Computed values

crystal	symmetry	system	functional	remark	result	experiment
BaO₆PbZr₂	Pmm2	(100) plane strained biaxially by +3%	PBE	doubtful	mh* (harmonic average over directions) 1.808 m_e	-
B6P5N	Cm	+1.5% shear strain between [100] and [010]	LDA	-	mh* (harmonic average over directions) 0.322 m_e	-
AlInO₃	R3c	(0001) plane strained biaxially by +1.5%	PBE	doubtful	mh* (harmonic average over directions) 3.673 m_e	-
AlIn₂N₃	P3m1	(0001) plane strained biaxially by -1%	AM05	-	mh* (harmonic average over directions) 0.206 m_e	-
O₆Pb₂SnTi	Fm3̄m	+2% uniaxial deformation along [110], cell otherwise fixed	PBE	doubtful	mh* (harmonic average over directions) 1.914 m_e	-
Pb2AsTaO6	Fm-3m	-	PBE	-	mh* (harmonic average over directions) 0.316 m_e	-
ordered Ge₀.₉Si₀.₁	R3m	-	LDA	doubtful: the gap is so narrow that the bands may be inverted	mh* (harmonic average over directions) 0.041 m_e	-
IMg₂P	R3m	-	PBE+D3(BJ)	doubtful	mh* (harmonic average over directions) 0.456 m_e	-
Al₅As₃GaP₃	P3m1	-	r2SCAN	-	mh* (harmonic average over directions) 0.324 m_e	-
F₂Zn	P3₁21	-	PBEsol	-	mh* (harmonic average over directions) 2.842 m_e	-
ordered In₁.₅Ga₀.₅O₃	R3	(0001) plane strained biaxially by +1%	PBEsol	doubtful	mh* (harmonic average over directions) 2.800 m_e	-
Cl₆PbSi	C2	+2.4% uniaxial deformation along [100], cell otherwise fixed	RPBE+D3	-	mh* (harmonic average over directions) 2.694 m_e	-
21R-SiC	R3m	+1.6% biaxial strain in the (0001) plane	r2SCAN	-	mh* (harmonic average over directions) 0.488 m_e	SiC (6H, P63mc): hole mass 1 m_e (p-type, Hall measurements)
I-AuBr	-	-	r2SCAN+D3(BJ)	-	mh* (harmonic average over directions) 0.476 m_e	-
GeP	-	freestanding sheet, biaxial strain ε∥ = +0.5%	PBEsol	-	mh* (harmonic average over directions) 0.504 m_e; energy difference ΔE with respect to the unstrained lattice 0.463 meV per atom; mean in-plane stress (σxx + σyy)/2 (negative in compression) 0.482 N/m	-
Al₂B₂InN₅	R3m	-	r2SCAN	-	mh* (harmonic average over directions) 0.728 m_e	-
rocksalt BrRb	-	(110) plane strained biaxially by +3%	r2SCAN	-	mh* (harmonic average over directions) 1.670 m_e	-
Se₃W	P2₁/c	-	PBE	-	mh* (harmonic average over directions) 0.706 m_e	-
ZrSn2GeO8	Cmm2	-	LDA	-	mh* (harmonic average over directions) 1.549 m_e	-
ordered MoS₀.₅Se₁.₅	Imm2	(010) plane strained biaxially by +1%	rev-vdW-DF2	-	mh* (harmonic average over directions) 0.871 m_e; energy difference ΔE with respect to the unstrained lattice 2.548 meV per atom; average in-plane stress (tensile positive) 2.173 GPa	-
Al₂GaN₃	I4/mmm	-	WC	-	mh* (harmonic average over directions) 0.695 m_e	-
cubic perovskite F₃RbZn	-	(110) plane strained biaxially by +2%	r2SCAN	doubtful	mh* (harmonic average over directions) 1.248 m_e	-
Ga₄N₆ScY	Cm	-	GLLB-SC	-	mh* (harmonic average over directions) 1.558 m_e	-
R-phase BiFeO₃	-	(0001) plane strained biaxially by +1%	PBE	doubtful	mh* (harmonic average over directions) 3.522 m_e	-